Computed values

hexagonal HfZr(11-20) surface (#187), 4.8 Å thin film by PBEsol -> E_surf 1.9 J m-2
LiSi2N3 (Cmc21) by PBEsol -> mean atomic volume 10 Å³ per atom
rhombohedral AlFeLa2O6 (#148) by MACE-MPA-0 (machine-learned potential) (remark: not the ground state) -> mean atomic volume 12 Å³ per atom
trigonal BeS3SeZn3(11-20) surface (#156), 9.4 Å thin film by HSE03 -> electron affinity χ 2.8 eV
SnSb2Se2Te2 (R3m), sheet, 1 layer by LDA -> theoretical bandgap energy 0.4 eV
delta-tungsten mononitride(11-20) surface (#187), 8.5 Å thin film by r2SCAN -> N(E) within ~0.2 eV of E_F 0.460 states/eV per atom
Ga2In4SSe5, neutral Ga-on-In antisite (site 2 of 4) in a sheet, 36-atom supercell by PBEsol (remark: doubtful) -> E_vac − E_VBM 6.0 eV
rhombohedral Cd3HgTe4 (#160), Sb substitutional on Te (site 4 of 4), site fraction 1/16 by PBEsol -> lattice constant a 4.581 Å, c-axis lattice parameter 45.16 Å, average distance from the dopant site to its 4 nearest neighbors 2.732 Å, lattice volume change on a per-atom basis -0.332 %
rhombohedral CrFe2NiTi4 (#160) by PBE -> elastic modulus C33 260.5 GPa, elastic modulus C44 84.65 GPa, polycrystalline Poisson's ratio ν (Hill average) 0.320, polycrystalline P-wave velocity 6.492 km s⁻¹, S-wave velocity of the polycrystalline material 3.342 km s⁻¹, elastic Debye temperature θ_D 470.8 K
L12 NbZn3, neutral Nb vacancy, 32-atom supercell by PBEsol -> average outward movement of the atoms coordinating the defect site -0.072 Å, displacement d_max of the most displaced host atom 0.072 Å
orthorhombic NbO8TaW2 (#35) by LAK (remark: doubtful: it includes the strain energy of another functional's geometry) -> mixing energy relative to NbWO4 and TaWO4 in the P-421m structure -4.255 meV atom⁻¹
zinc-blende GeSi by PBEsol -> theoretical bandgap energy 0.5 eV [measured: Si0.5Ge0.5 (alloy, amorphous): optical gap = 1.43 eV (film, hydrogenated a-Si,Ge:H, about 50 at.% Ge, magnetron sputtered, Tauc plot)]